We ran r²SCAN on strontium silver copper antimonide (Sr<sub>2</sub>AgCu<sub>3</sub>Sb<sub>4</sub>) in P-4m2 and found that its density of states N(E) averaged over approximately E<sub>F</sub> ± 0.4 eV is 0.305 states/eV per atom.
We ran GGA-PBEsol on Y2ScInN in P4/mmm and found that its density of states N(E) averaged over approximately E<sub>F</sub> ± 0.4 eV is 0.467 states/eV per atom.
We ran r²SCAN+SOC on HfCu8In3 in P1 and found that its density of states N(E) averaged over approximately E<sub>F</sub> ± 0.4 eV is 0.261 states/eV per atom.
We ran GGA-PBEsol on Cl incorporated on the O sublattice (site 3 of 3) in potassium barium niobium oxide (KBa<sub>3</sub>Nb<sub>4</sub>O<sub>12</sub>) in P4/mmm (1 in 24) and found that its density of states N(E) averaged over approximately E<sub>F</sub> ± 0.4 eV is 0.244 states/eV per atom.
When Cr incorporated on the Se sublattice (site 1 of 3) in zirconium selenide (ZrSe<sub>3</sub>) in P2<sub>1</sub>/m (1 in 24) is calculated with rVV10 (remark: doubtful: the moment doesn't fit the electron count, so bands are partly filled on this k-mesh), the density of states N(E) averaged over approximately E<sub>F</sub> ± 0.4 eV is 0.208 states/eV per atom, the spin polarization near the Fermi level is 24.91 %, the net magnetic moment of the simulation cell (spin only) is 4.126 μB and the maximum spin magnetic moment on a single atom is 3.255 μB.
We ran GGA-PBEsol on the Y-Ni-In-Sn compound Y<sub>4</sub>Ni<sub>2</sub>InSn<sub>4</sub> in P-1 and found that its density of states N(E) averaged over approximately E<sub>F</sub> ± 0.4 eV is 0.494 states/eV per atom.
We ran r²SCAN on Al incorporated on the Co sublattice in W-Rh-Co compound WRh<sub>2</sub>Co in Amm2 (1 in 8) and found that its density of states N(E) averaged over approximately E<sub>F</sub> ± 0.4 eV is 0.576 states/eV per atom, its spin polarization near the Fermi level is 5.79 %, its net magnetic moment of the simulation cell (spin only) is 8.489 μB and its maximum spin magnetic moment on a single atom is 1.560 μB.
When a neutral Rh vacancy in Y-Rh-Al compound YRhAl<sub>5</sub> in P4/mmm (56-atom cell) is calculated with HSE (remark: doubtful), the density of states N(E) averaged over approximately E<sub>F</sub> ± 0.4 eV is 0.218 states/eV per atom.